Calculated properties

At the vdW-DF-cx level, ThS (space group Fm-3m) shows a ΔEf of -1.96 eV atom⁻¹. Experimentally, it has a formation enthalpy of -94.5 kcal/mol (single crystal, 298 K).

At the PBE0 level, chalcopyrite ZnGeP2 shows a modulus of elasticity in shear (isotropic) of 54.3 GPa, a tensile modulus (isotropic) of 134 GPa, an aggregate Poisson's ratio of 0.236, a stiffness matrix element C11 of 135 GPa, a stiffness matrix element C12 of 57.3 GPa and a stiffness matrix element C13 of 60.4 GPa.